GGA-PBEsol predicts that the (11-20) face of rhombohedral lanthanum iron palladium oxide La2FePdO6 (R-3, #148) (d_slab = 11.3 Å) (remark: not the ground state) has an E_vac − E_CBM of 4.87 eV. r2SCAN+D3(BJ)-ATM gives the (010) face of monoclinic ScBi2S4Cl (C2/m, #12) (d_slab = 9.8 Å) an E_vac − E_CBM of 4.76 eV. DFT-LDA gives the (100) surface of Al5P2Sb3 (I-4m2) (8.3 Å film) an E_vac − E_CBM of 4.40 eV. optB88-vdW predicts that the (11-20) face of rhombohedral lutetium telluride Lu2Te3 (R-3, #148) (d_slab = 14.6 Å) has an E_vac − E_CBM of 4.61 eV. r²SCAN predicts that the (010) face of monoclinic B4PAs2Sb (Cm, #8) (d_slab = 6.8 Å) has an E_vac − E_CBM of 4.74 eV. HLE16 gives the (110) face of tetragonal beryllium cadmium selenide BeCdSe2 (I-42d, #122) (d_slab = 4.0 Å) an E_vac − E_CBM of 4.14 eV. vdW-DF3-opt2 predicts that a sheet of SrTl2O2 (R-3m) (2 layers) has an E_vac − E_CBM of 3.30 eV. HSE03 gives the (001) surface of KAuCl4 (P21/c) (18.1 Å film) an E_vac − E_CBM of 4.81 eV. SCAN+rVV10 gives the (110) face of orthorhombic potassium oxide KO (Cmce, #64) (d_slab = 4.8 Å) an E_vac − E_CBM of 0.65 eV. rVV10 predicts that a 2D slab of monoclinic ordered Sr0.5Ca0.5I2 (P2/m, #10) (number of layers: 1) has an E_vac − E_CBM of 3.01 eV. r²SCAN gives the (11-20) face of rhombohedral rubidium scandium telluride RbScTe2 (R-3m, #166) (d_slab = 4.3 Å) an E_vac − E_CBM of 2.84 eV. HSEsol gives a 2D slab of gold cobalt fluoride AuCoF6 an E_vac − E_CBM of 6.72 eV.